Calculated properties

With PET-MAD-S 1.6 (machine-learned potential), we obtain for rhombohedral Mg4Pt2Ag (R-3m) a C44 of 33.05 GPa, a ν (Hill average) of 0.312, a longitudinal acoustic velocity (polycrystalline average) of 3.982 km s⁻¹, a transverse wave speed cT in a polycrystalline solid of 2.083 km s⁻¹ and an elastic Debye temperature θD of 264.8 K.
With SevenNet-l3i5 (machine-learned potential), we obtain for triclinic HfZr3Nb (P-1) a lowest q = 0 optical phonon frequency ν_opt (minus sign if imaginary) of 22.82 cm⁻¹.
Calculations on Mo substituting for In in InNbO4 (P2/c) (1 in 4) with r2SCAN meta-GGA yield an a-axis lattice constant of 4.824 Å, a b-axis lattice constant of 5.782 Å, a cell parameter along the c axis of 5.161 Å, an average bond length at the dopant site (6 nearest neighbors) of 2.111 Å and a volume change per atom of -0.831 %.
With GGA-PBEsol, we obtain for a neutral Ge vacancy (site 1 of 3) in orthorhombic La2Ir3ZnGe4 (C222) (30-atom host supercell, chemical potentials taken from the elemental phases) an E_f of 1.82 eV.
With GGA-PBEsol, we obtain for an orthorhombic Y2Cu2Ga(100) slab (Immm) (4.1 Å thin film) an E_surf of 1.41 J m-2.
Calculations on a neutral Nb vacancy (next to 3 Nb and 5 Ru) in Nb2Ru (P-3m1) (54-atom cell, Ru-rich) with r²SCAN+SOC yield an E_f of 2.77 eV.
With GGA-PBEsol, we obtain for monoclinic AlGa2Si3P3 (Cm) an εs of 12.6.
Calculations on neutral antisite Bi on the Ta sublattice in rhombohedral double perovskite Ba2BiTaO6 (40-atom host supercell, chemical potentials taken from the elemental phases) with GGA-PBEsol yield an E_f of 7.13 eV.
Calculations on a trigonal Pt7Au2(10-10) slab (P-31m) (8.4 Å thin film) with WC yield a D(E) averaged from about 0.2 eV below to about 0.2 eV above EF of 1.583 states/eV per atom.
Calculations on hexagonal Sr3Pt (P6322) with SevenNet-l3i5 (machine-learned potential) yield a bulk elastic modulus of 20 GPa.
With GGA-PBEsol, we obtain for a Co-on-W substitution in β-WP2 (1/12 substitution) a D(E) averaged from about 0.4 eV below to about 0.4 eV above EF of 0.243 states/eV per atom.
Calculations on Sc4Ni4Ga3Si (P2/m) with GGA-PBEsol yield a longitudinal acoustic velocity (polycrystalline average) of 6.086 km s⁻¹, a transverse wave speed cT in a polycrystalline solid of 3.416 km s⁻¹ and an elastic Debye temperature θD of 464.1 K.
With r²SCAN+D3(BJ), we obtain for a free-standing 2D crystal of CdI2-type HfS2 (3-layer) an electron affinity χ of 5.12 eV.
With r²SCAN+SOC, we obtain for the (001) surface of Pt2Au2Cu3 (P-1) (12.3 Å film) a D(E) averaged from about 0.2 eV below to about 0.2 eV above EF of 0.448 states/eV per atom.
With DD-r²SCANH, we obtain for rhombohedral Ca2LaNbO6 (R3) a theoretical largest spacing between adjacent energy levels near the Fermi level of 6.370 eV and a theoretical HOMO-LUMO gap of 6.370 eV.
With DFT-LDA, we obtain for neutral C at an interstitial site in tetragonal Ca3HfPd4 (P4/mmm) (32-atom host supercell, chemical potentials taken from the elemental phases) (remark: doubtful: it includes the strain energy of another functional's geometry) an E_f of 0.17 eV.
With rMS-RPBEl, we obtain for a tetragonal Ti3PdNi2(101) slab (P4/mmm) (10.8 Å thin film) a D(E) averaged from about 0.2 eV below to about 0.2 eV above EF of 1.067 states/eV per atom.
Calculations on a monoclinic Co4Al5Si(010) slab (C2/m) (4.0 Å thin film) with HSE06 hybrid DFT yield a WF of 4.51 eV.
Calculations on monoclinic Cs4LiAg3Ti2Te8 (C2) with PET-MAD-S 1.6 (machine-learned potential) yield a heat of formation of -0.98 eV per atom.
With GGA-PBEsol, we obtain for Pb2SnSTe2 (P3m1) a bulk elastic modulus of 49 GPa.
With HSE06 hybrid DFT, we obtain for Co substituting for Ni (next to 3 Al, 1 Cu, 3 Ni and 4 Ti) in Ti2Ni3CuAl2 (P3m1) (1 in 12) a D(E) averaged from about 0.4 eV below to about 0.4 eV above EF of 0.395 states/eV per atom.
Calculations on a Cu-on-Ge substitution in scheelite ZrGeO4 (1/4 substitution) with PBEsol+SOC yield a cell spin magnetic moment of 0.999 Bohr magnetons, a largest atomic spin magnetic moment of 0.331 Bohr magnetons and a largest single-atom μ_orb (magnitude) of 0.023 Bohr magnetons.
With GGA-PBEsol, we obtain for tetragonal CuIn6Bi (P4/mmm) a D(E) averaged from about 0.4 eV below to about 0.4 eV above EF of 0.420 states/eV per atom.
With GGA-PBEsol, we obtain for a tetragonal Ti4CrPd3(110) slab (P4/mmm) (10.3 Å thin film) a net spin moment of 0.16 μ_B/atom.
Calculations on the (110) surface of Mn3Au4 (I4/mmm) (11.7 Å film) with r2SCAN meta-GGA (remark: not the ground state) yield a theoretical band-gap energy of 0.00 eV.
Calculations on NaO (Cmce) with HSE06 hybrid DFT yield a heat of formation of -1.05 eV per atom. Experimentally, Na2O2 (hexagonal, P-62m) has a formation enthalpy of -513.2 kJ/mol, or -1.33 eV/atom (298 K).
With r²SCAN+rVV10, we obtain for a tetragonal Zr4CoGa(110) slab (P4/mcc) (9.2 Å thin film) a WF of 3.31 eV.
Calculations on a Bi-on-W substitution in tetragonal Nb3WMo4 (P4/mmm) (1/4 substitution) with TM (remark: doubtful: it includes the strain energy of another functional's geometry) yield a substitution energy of 2.54 eV.
With r²SCAN+rVV10, we obtain for a fluorite-type AuGa2(111) slab (7.0 Å thin film) a D(E) averaged from about 0.2 eV below to about 0.2 eV above EF of 0.389 states/eV per atom.
With mBEEF, we obtain for a free-standing 2D crystal of rhombohedral InNbO3 (R-3) (1-layer) (remark: doubtful: it includes the strain energy of another functional's geometry) a heat of formation of -2.32 eV per atom.
Calculations on a Pt-on-Ca substitution in titanite-type CaGe2O5 (C2/c) (1/4 substitution) with HSE12 yield a theoretical largest spacing between adjacent energy levels near the Fermi level of 3.146 eV and a theoretical HOMO-LUMO gap of 3.146 eV.
With r2SCAN meta-GGA, we obtain for a rhombohedral ScO(11-20) slab (R-3m) (9.8 Å thin film) an E_surf of 1.22 J m-2.